Calculated properties

According to DFT-PBEsol, an isolated sheet of ordered MoSe₀.₅Te₁.₅ (-1% uniaxial strain along a shortest lattice vector) (remark: doubtful) has an ionization energy of 5.1 eV.
According to DFT-r2SCAN, Zn₂Fe₃NiO₈ [R3̄m] has a net moment of 1.1 μB/atom.